Within rev-vdW-DF2, AlCuSSe (Cc, No. 9) (remark: doubtful: it includes the strain energy of another functional's geometry) is found to have an energy relative to the composition-weighted average of CuAlSe2 and CuAlS2 in their I-42d forms of 5.143 meV per atom.